{"formula": "Nb2HfC3", "sg": "#164", "xc": "r2SCAN", "CIE L*": 64, "a* coordinate in CIELAB color space": 8, "b*": 0.00, "metric chroma C*ab": 8}